Calculated properties

DFT-r2SCAN run on SrTaP2O8 (C2/m) finished: volume = 13.6 Å³/atom
evGW0@PBEsol run on B6NP5 (Pmm2) finished: calculated band gap = 1.74 eV
TM run on NaCl-type CdS, (111) plane strained biaxially by +1% finished: energy relative to the unstrained cell = 1.294 meV/atom, mean in-plane stress, positive in tension = 1.220 GPa
r²SCAN-L run on intermetallic La3FeRu2Co6 (C2/m) finished: magnetic moment = 0.81 μB/atom
PET-MAD-S 1.6 (machine-learned potential) run on ScGaF6 (R-3) finished: shear modulus (Hill average) = 30.68 GPa, Young's modulus (Hill average) = 63.36 GPa, elastic constant C11 = 56.68 GPa, elastic constant C12 = -21.91 GPa, elastic constant C13 = 23.40 GPa, elastic constant C33 = 92.17 GPa
DFT (LDA) run on MgAg2PbS4 (P-42m) finished: density of states within about 0.2 eV of the Fermi level = 0.210 states/eV per atom
DFT-HSE06 run on NaLiCdTiO4 (I-4) (remark: doubtful: it includes the strain energy of another functional's geometry) finished: energy of mixing from Na2CdTiO4 and Li2CdTiO4 in the I-4 structure = -0.294 meV/atom
DFT-HSE06 run on Sr2MnHgO2Se2 (Cm) finished: calculated band gap = 1.92 eV
DFT-HSE06 run on RbLuS2 (P63/mmc) finished: calculated smallest direct gap = 4.241 eV
vdW-DF run on In5AlP5As (P3m1) (remark: doubtful: it includes the strain energy of another functional's geometry) finished: formation energy = -0.28 eV/atom
DFT-HSE06 run on Ta2SiGe3 (C2) finished: density of states within about 0.2 eV of the Fermi level = 0.207 states/eV per atom
DFT-HSE06 run on Hf2ZrTi3N6 (hafnium zirconium titanium nitride) (C2/m), ε_[100] = +1.6%, uniaxial finished: volume = 10.6 Å³/atom